Calculated properties

La5YN6 (space group C2/m)
functional: r²SCAN
cell volume per atom: 18.0 Å3/atom